Compound, Case, Functional, Remark, Mean effective coordination number of Al, Mean bond length of Al [Å], Mean Bader charge of Al [e], Mean number of cations bound to F, Mean bond length of F [Å], Mean Bader charge of F [e]
freestanding (001)-oriented monoclinic ZrO2 (P21/c) thin film with a thickness of 6 cation layers, "2×1, no adsorbates, 1 Al_Zr + 1 F_O / 54 Å², dopants in cation layer 2 counted from the surface", r2SCAN+rVV10, not checked against measurements, 5.6, 1.904, 2.53, 3, 2.180, -0.86